HSE06 on r²SCAN geometries gives an In atom (bonded to 5 O; 3.01 Å from the defect) at interstitial H (charge -1; as a hydroxyl; nearest metals Zn at 2.5 Å, Zn at 2.7 Å, In at 2.7 Å, In at 3.0 Å and In at 3.0 Å) in amorphous In-Zn-O with In:Zn = 2:1 (remark: such values missed their lab check, which had only other elements; a learned potential made the glass; the structure isn't a minimum in HSE06; it may ionize in a larger cell; metals trap two of the electrons, and in HSE06 such forms are almost never as stable as charge +1; includes a lasting rearrangement of the glass; the sign means little, as η is near 1) a ¹¹⁵In NQCC (C_Q) of 176 MHz.

HSE06 on r²SCAN geometries predicts that an In atom (bonded to 6 O at 2.12 to 2.28 Å) (the higher in coupling of 2 such) in amorphous oxide with a metal composition of In:Ga:Zn = 4:1:1 (quenched sample no. 6, free of defects) (remark: such values missed their lab check, which had only other elements; a learned potential made the glass) has a ¹¹⁵In NQCC (C_Q) of 179 MHz.

HSE06 on r²SCAN geometries gives an In atom (bonded to 6 O; 3.79 Å from the defect) at interstitial H (charge +1; as a hydroxyl; nearest metals Zn at 2.4 Å, Zn at 2.5 Å, Zn at 2.5 Å, In at 2.6 Å and Zn at 2.6 Å) in amorphous In-Zn-O with In:Zn = 1:2 (remark: such values missed their lab check, which had only other elements; a learned potential made the glass; the sign means little, as η is near 1) a ¹¹⁵In NQCC (C_Q) of 106 MHz.

LAK on r²SCAN geometries gives an In atom (bonded to 6 O; 2.63 Å from the defect) at interstitial H (charge +1; as a hydroxyl; nearest metals Ga at 2.4 Å, In at 2.6 Å, Ga at 2.7 Å, Ga at 3.1 Å and Ga at 3.2 Å) in amorphous In-Ga-Zn oxide (In:Ga:Zn = 3:2:1) (remark: such values missed their lab check, which had only other elements; a learned potential made the glass; includes a lasting rearrangement of the glass) a ¹¹⁵In NQCC (C_Q) of 120 MHz.

LAK on r²SCAN geometries gives an In atom (bonded to 6 O; to 5 O without the defect; 3.56 Å from the defect) at an O vacancy with one H 2.5 Å away (charge -1; as H on metal; the missing O was bonded to 2 Ga and 1 Zn; the metals nearest to the vacant site are Ga at 1.4 Å, Zn at 1.6 Å, Ga at 2.9 Å, Ga at 3.4 Å and Zn at 3.4 Å) in amorphous oxide with a metal composition of In:Ga:Zn = 2:3:1 (remark: such values missed their lab check, which had only other elements; a learned potential made the glass; metals trap two of the electrons, and in HSE06 such forms are almost never as stable as charge +1) a ¹¹⁵In NQCC (C_Q) of -319 MHz.

LAK on r²SCAN geometries gives an In atom (bonded to 5 O; 3.63 Å from the defect) at an O vacancy holding two H (charge +2; as one H on metal and a hydroxyl; the missing O was bonded to 1 In and 2 Ga; nearest metals Ga at 2.0 Å, Ga at 2.1 Å, In at 2.4 Å, In at 3.0 Å and Ga at 3.7 Å) in amorphous In-Ga oxide (In:Ga = 2:1) (remark: such values missed their lab check, which had only other elements; a learned potential made the glass) a ¹¹⁵In NQCC (C_Q) of -164 MHz.

LAK on r²SCAN geometries predicts that an In atom (with a share of the trapped electrons; neighbours O at 2.10, 2.12, 2.18 and 2.34 Å; nearest metal In at 2.93 Å; 1.58 Å from the defect) at an O vacancy with one H 4.2 Å away (charge -1; as H on metal; the missing O was bonded to 2 In, 1 Ga and 1 Zn; the metals nearest to the vacant site are In at 1.6 Å, In at 2.0 Å, Zn at 2.2 Å, Ga at 3.3 Å and Ga at 3.4 Å) in amorphous InGaZnO4 (a-InGaZnO4) (remark: such values missed their lab check, which had only other elements; a learned potential made the glass; metals trap two of the electrons, and in HSE06 such forms are almost never as stable as charge +1) has a ¹¹⁵In NQCC (C_Q) of 249 MHz and an electric field gradient asymmetry parameter of 0.25.

LAK on r²SCAN geometries predicts that an In atom (with a share of the trapped electrons; neighbours O at 2.09, 2.22, 2.24 and 2.27 Å; nearest metal Ga at 2.66 Å; 2.82 Å from the defect) at an O vacancy holding one H (charge -1; as H on metal; the missing O was bonded to 1 In and 2 Ga; nearest metals Ga at 2.0 Å, Ga at 2.2 Å, In at 2.3 Å, In at 2.8 Å and In at 3.5 Å) in amorphous In-Ga-O with In:Ga = 1:1 (remark: such values missed their lab check, which had only other elements; a learned potential made the glass; metals trap two of the electrons, and in HSE06 such forms are almost never as stable as charge +1; includes a lasting rearrangement of the glass) has a ¹¹⁵In NQCC (C_Q) of -219 MHz and an electric field gradient asymmetry parameter of 0.27.

LAK on r²SCAN geometries gives an In atom (bonded to 5 O; 2.55 Å from the defect) at interstitial H (charge +1; as a hydroxyl; nearest metals Zn at 2.4 Å, In at 2.5 Å, In at 2.6 Å, In at 2.7 Å and In at 3.0 Å) in amorphous oxide with a metal composition of In:Ga:Zn = 5:1:6 (remark: such values missed their lab check, which had only other elements; a learned potential made the glass; the structure isn't a minimum in HSE06) a ¹¹⁵In NQCC (C_Q) of -205 MHz.

r²SCAN gives an In atom (bonded to 6 O at 2.06 to 2.46 Å) in amorphous In-Zn-O with In:Zn = 5:1 (quenched sample no. 3, free of defects) (remark: such values missed their lab check, which had only other elements; a learned potential made the glass) a ¹¹⁵In NQCC (C_Q) of 295 MHz and an electric field gradient asymmetry parameter of 0.85.

HSE06 on r²SCAN geometries predicts that an In atom (bonded to 5 O; 3.49 Å from the defect) at interstitial H (charge -1; as H on metal; nearest metals In at 1.7 Å, Zn at 2.2 Å, Ga at 3.0 Å, In at 3.1 Å and In at 3.5 Å) in amorphous oxide with a metal composition of In:Ga:Zn = 10:1:1 (remark: such values missed their lab check, which had only other elements; a learned potential made the glass; usually not the lowest form at this charge; includes a lasting rearrangement of the glass) has a ¹¹⁵In NQCC (C_Q) of -314 MHz.

HSE06 on r²SCAN geometries predicts that an In atom (bonded to 4 O; to 5 O without the defect; 3.40 Å from the defect) at an O vacancy (charge 0; the missing O was bonded to 1 In, 1 Ga and 1 Zn; nearest metals In at 1.3 Å, Ga at 1.7 Å, Zn at 3.2 Å, In at 3.4 Å and Zn at 3.5 Å) in amorphous oxide with a metal composition of In:Ga:Zn = 1:2:1 (remark: such values missed their lab check, which had only other elements; a learned potential made the glass; includes a lasting rearrangement of the glass) has a ¹¹⁵In NQCC (C_Q) of -223 MHz.

HSE06 on r²SCAN geometries predicts that an In atom (bonded to 6 O and 1 H; to 6 O without the defect; 2.11 Å from the defect) at an O vacancy with one H 2.8 Å away (charge -1; as H on metal; the missing O was bonded to 3 In; the metals nearest to the vacant site are In at 1.6 Å, In at 1.8 Å, In at 2.3 Å, In at 3.2 Å and Ga at 3.6 Å) in amorphous oxide with a metal composition of In:Ga:Zn = 3:1:1 (remark: such values missed their lab check, which had only other elements; a learned potential made the glass; it may ionize in a larger cell; metals trap two of the electrons, and in HSE06 such forms are almost never as stable as charge +1) has a ¹¹⁵In NQCC (C_Q) of 207 MHz.

r²SCAN gives an In atom (bonded to 5 O at 2.07 to 2.42 Å) in amorphous In-Zn oxide (In:Zn = 1:1) (defect-free, quenched sample 7) (remark: such values missed their lab check, which had only other elements; a learned potential made the glass) a ¹¹⁵In NQCC (C_Q) of -182 MHz and an electric field gradient asymmetry parameter of 0.81.

HSE06 on r²SCAN geometries gives an In atom (bonded to 7 O at 2.11 to 2.64 Å) in amorphous In-Ga oxide (In:Ga = 3:1) (defect-free, quenched sample 7) (remark: such values missed their lab check, which had only other elements; a learned potential made the glass) a ¹¹⁵In NQCC (C_Q) of 282 MHz.

r²SCAN predicts that an In atom (bonded to 5 O; 3.63 Å from the defect) at an O vacancy with one H 3.2 Å away (charge -1; as H on metal; the missing O was bonded to 4 Zn; the metals nearest to the vacant site are Zn at 1.5 Å, Zn at 1.6 Å, Zn at 2.0 Å, Zn at 2.7 Å and Zn at 3.2 Å) in amorphous In-Zn oxide (In:Zn = 1:3) (remark: such values missed their lab check, which had only other elements; a learned potential made the glass; it may ionize in a larger cell; metals trap two of the electrons, and in HSE06 such forms are almost never as stable as charge +1) has a ¹¹⁵In NQCC (C_Q) of -186 MHz and an electric field gradient asymmetry parameter of 0.89.

LAK on r²SCAN geometries gives an In atom (with a share of the trapped electrons; neighbours O at 2.10, 2.14, 2.23 and 2.36 Å; nearest metal In at 2.86 Å; 3.39 Å from the defect) at interstitial H (charge -1; as a hydroxyl; nearest metals Zn at 2.6 Å, Ga at 2.7 Å, In at 2.7 Å, In at 2.7 Å and Zn at 3.1 Å) in amorphous oxide with a metal composition of In:Ga:Zn = 2:1:1 (remark: such values missed their lab check, which had only other elements; a learned potential made the glass; it may ionize in a larger cell; metals trap two of the electrons, and in HSE06 such forms are almost never as stable as charge +1) a ¹¹⁵In NQCC (C_Q) of -278 MHz and an electric field gradient asymmetry parameter of 0.32.